DFT results

DFT-r2SCAN run on MnPt7 (Fm-3m) finished: sizes of spin moments (with spin-orbit coupling, Mn) = 4.18 μB